According to r2SCAN+rVV10, Bi4SnTe7 (P-3m1) has a total magnetic moment per atom of 0.0 Bohr magnetons per atom.